Q: What does rev-vdW-DF2//r2SCAN+rVV10 give for the etch step (*Ge)2(*GeH)GeH + HF(g) → (*Ge)2(*GeH)GeF + H2(g) (HF replacing H) on Ge(100)-(2×1), with one H on each dimer atom (1.28 nm² cell) (remark: not checked against measurements)?
A: The adsorption energy before reaction (negative if bound) is -0.20 eV, the reaction energy (from the separated reactants to the separated products) is -0.40 eV, the reaction energy (from the separated reactants to the adsorbed products, before desorption) is -0.47 eV and the desorption energy of the gaseous product is 0.07 eV.

Q: What does HSE06 on r2SCAN geometries give for an O atom (bonded to 2 In and 1 Zn; to 3 In without the defect; 3.90 Å from the defect) at an O vacancy (charge +2; the missing O was bonded to 2 In and 1 Zn; nearest metals Zn at 2.0 Å, In at 2.3 Å, In at 2.6 Å, Ga at 3.2 Å and Zn at 3.3 Å) in In-Ga-Zn oxide (amorphous, 3:1:2 metal atomic ratio) (remark: such values missed their lab check; a learned potential made the glass; the sign means little, as η is near 1)?
A: The quadrupole coupling C_Q of ¹⁷O is -4.37 MHz.

Q: What does r²SCAN give for interstitial B in CoAl (space group Pm-3m) (most stable site, B next to 2 Co and 4 Al) (remark: run without spin, though r2SCAN would give the crystal moments)?
A: The vibrational energy ħω of B in the fixed host (lowest of three modes) is 75 meV, the vibrational energy ħω of B in the fixed host (middle of three modes) is 75 meV and the vibrational energy ħω of B in the fixed host (highest of three modes) is 129 meV.

Task: estimate the GGA-PBEsol result for interstitial carbon diffusion in α-Al2O3 (space group R-3c) (path: the lowest for long-range travel, charge -2) (remark: not checked against measurements).
Answer: lowest principal value of the saddle's elastic dipole less the ground state's orientation average (positive if it expands the crystal) -7.7 eV, middle principal value of the saddle's elastic dipole less the ground state's orientation average (positive if it expands the crystal) 7.5 eV and highest principal value of the saddle's elastic dipole less the ground state's orientation average (positive if it expands the crystal) 17.0 eV

Q: What does r2SCAN ΔSCF on r2SCAN+rVV10 geometries give for an O atom (bonded to C and 2 Al; one of 2 alike) of gaseous isopropoxodimethylaluminium dimer ([AlMe2(OiPr)]2) (isolated molecule) (remark: its lab check passed, but lacked some of these elements)?
A: The core-level O 1s binding energy (from the vacuum level, calibrated to one measured line) is 537.76 eV, the core-level O 1s binding-energy shift (relative to O bonded to 2 H in gaseous H2O) is -2.14 eV, the initial-state part of the O 1s shift (relative to O bonded to 2 H in gaseous H2O) is 0.08 eV and the final-state (screening) part of the O 1s shift (relative to O bonded to 2 H in gaseous H2O) is -2.22 eV.

Q: What does transition-state theory on HSE06-D3(BJ)//r2SCAN+rVV10 give for the reaction O-H* + Ru(dmbd)(CO)3 → O-Ru(CO)3(dmbd·H)* (Ru(dmbd)(CO)3 = tricarbonyl(2,3-dimethylbutadiene)ruthenium) at a full inhibitor layer of acetic acid (bound by AcOH + OH* → C2H3O2* + H2O; 3.4 per nm²) on amorphous SiO2 with 4.1 OH per 100 Å² of surface (1.45 nm² cell, gas at 10 Pa) (remark: not checked against measurements; one patch of a glass that a learned potential made; the slab has a lower form; with estimated vibrations)?
A: The log10 of the rate constant of the reaction from the adsorbed state in s⁻¹ (250 °C) is -13.6.

Task: estimate the rev-vdW-DF2 with HSE06 band edges result for a substitutional bismuth impurity at the zirconium site in monoclinic ZrO2 (with the pure elements as reservoirs) (remark: not checked against measurements).
Answer: formation energy with Fermi level in mid gap 7.68 eV and most stable charge with Fermi level in mid gap -1 e

Q: What does RPBE give for Ta (space group Im-3m) (in tension along [100], other stresses relaxed)?
A: The true tensile stress (at 1% tensile strain) is 1.25 GPa, the true tensile stress (at 2.5% tensile strain) is 3.16 GPa, the true tensile stress (at 5% tensile strain) is 6.09 GPa, the true tensile stress (at 7.5% tensile strain) is 8.23 GPa, the true tensile stress (at 10% tensile strain) is 10.1 GPa and the true tensile stress (at 12.5% tensile strain) is 11.5 GPa.